First-principles data

Calculations on the gas-phase reaction Hf(NMe2)4(AsH3) → Hf(NMe2)4 + AsH3 with PBE0-D3(BJ) (remark: not checked against measurements; a ligand is only loosely held) yield a bond dissociation enthalpy at 298 K of 15.7 kJ/mol and a reaction entropy at 298 K and 1 bar of 134 J/(mol K).

Calculations on a Ga atom (bonded to 4 O; 2.27 Å from the defect) at interstitial H (charge +1; as a hydroxyl; nearest metals Ga at 2.3 Å, Ga at 2.4 Å, Zn at 2.6 Å, Zn at 2.6 Å and Ga at 2.9 Å) in amorphous InGaZnO₄ (a-InGaZnO₄) with HSE06 on r²SCAN geometries (remark: such values missed their lab check; a learned potential made the glass) yield a quadrupole coupling C_Q of ⁷¹Ga of -11.4 MHz.

Calculations on an O atom (bonded to 1 In and 3 Zn; 3.67 Å from the defect) at an O vacancy (charge +2; the missing O was bonded to 3 In and 2 Zn; nearest metals Zn at 2.2 Å, In at 2.4 Å, In at 2.4 Å, Zn at 2.4 Å and In at 2.6 Å) in amorphous oxide of In and Zn in the atomic ratio 1:2 with LAK on r²SCAN geometries (remark: such values missed their lab check; a learned potential made the glass) yield a quadrupole coupling C_Q of ¹⁷O of 2.14 MHz.

Calculations on the gas-phase dissociation RhCp(CO)(PF3) → Rh(CO)(PF3) + Cp with r²SCAN-D4//ωB97X-D3(BJ) (remark: not checked against measurements) yield a bond dissociation energy at 0 K of 3.77 eV.